When the recoil ejection of Si from the surface of p(2×2) buckled-dimer model of the bare Si0.5Ge0.5(100) surface (kick along the outward normal to the Si atom, which has 2 Si-Ge and 1 Si-Si bonds to the surface and lies 0.90 Å below the highest atom, 1.22 nm² cell at 0 K, one trajectory after a recoil of 6.718 eV) is calculated with r2SCAN molecular dynamics, the F_restoring on Si at t = 8.03 fs is 2.39 eV/Å, the F_restoring on Si at t = 16.8 fs is 2.00 eV/Å, the F_restoring on Si at t = 24.73 fs is 1.47 eV/Å, the F_restoring on Si at t = 35.13 fs is 2.48 eV/Å, the F_restoring on Si at t = 47.83 fs is 2.39 eV/Å and the F_restoring on Si at t = 65.32 fs is 1.25 eV/Å. We ran r2SCAN molecular dynamics on the recoil ejection of Si from the surface of H-terminated Si(100)-(2×1) (one H per dimer atom) (kick along the outward normal to the Si atom, which has 4 Si-Si bonds to the surface and lies 2.61 Å below the highest atom, 1.18 nm² cell at 0 K, one trajectory after a recoil of 12.36 eV) and found that its F_restoring on Si at t = 55.06 fs is 1.91 eV/Å, its F_restoring on Si at t = 67.73 fs is 1.85 eV/Å, its F_restoring on Si at t = 83.13 fs is 1.36 eV/Å, its F_restoring on Si at t = 105.13 fs is 1.12 eV/Å and its F_restoring on Si at t = 140.33 fs is 0.46 eV/Å.